DFT results

Task: estimate the EAM (force field) result for inverse Heusler AlCoFe₂(110) surface (6.0 Å film).
Answer: surface energy 1.59 J/m²

Q: What does hybrid DFT (HSE06) give for Co₂Fe₃(001) surface in I4/mmm, #139 (21.1 Å film)?
A: The magnetic moment is 2.61 μB per atom.

Q: What does r²SCAN+D3(BJ) give for a neutral Ta vacancy in TaWS4 in R3m (24-atom cell)?
A: The density of states within about 0.4 eV of the Fermi level is 0.280 states/eV per atom.

Task: estimate the hybrid DFT (HSE06) result for AlCs₆Sb₃(010) surface in P2₁/m, #11 (6.4 Å film).
Answer: calculated smallest direct gap 0.768 eV

Q: What does r²SCAN+SOC give for AgPd₂Sr₂(100) surface in P4/mbm, #127 (7.4 Å film) (remark: doubtful)?
A: The density of states within about 0.2 eV of the Fermi level is 0.335 states/eV per atom.

Q: What does PET-OMAD-S (machine-learned potential) give for the neutral Pt vacancy (VPt) (5-fold site) in ZnPt₂CaSi in P4/nmm, #129 (30-atom cell, from the pure elements)?
A: The formation energy is 2.17 eV.

Task: estimate the hybrid DFT (HSE06) result for W₅Ta₆Ti(001) surface in Immm, #71 (20.5 Å film).
Answer: calculated band gap 0.00 eV

Q: What does HISS give for double perovskite PtCoLa₂O₆(010) surface (11.6 Å film)?
A: The calculated band gap is 2.05 eV.